Computed values

PBE run on Y9Sc2InN12 in C2/m, ε_[001] = +3%, uniaxial (remark: doubtful) finished: CBM effective mass = 0.26 m_e
r²SCAN+D3(BJ) run on GeSiAs2O in Cc, fixed GeSiSb2O cell finished: CBM effective mass = 0.58 m_e
LDA run on CdZn3SSe3 in R3m, ε_[1-100] = +1%, uniaxial finished: CBM effective mass = 0.10 m_e
r2SCAN run on maricite NaMnPO4, -1.5% biaxial strain parallel to (100), zero out-of-plane strain (remark: not the ground state) finished: CBM effective mass = 0.47 m_e
PBEsol run on BaInBO3F2 in P-62c finished: CBM effective mass = 0.49 m_e
rSCAN run on Ga2AlBN4 in Pm, biaxial ε∥ = -3%, (001) plane finished: CBM effective mass = 0.36 m_e
PBEsol run on Al4Sb3Bi in Pmm2 (remark: doubtful) finished: CBM effective mass = 0.14 m_e
RPBE+D3 run on InSbCl3I3 in P3, fixed BiSbCl3I3 cell (remark: doubtful) finished: CBM effective mass = 0.92 m_e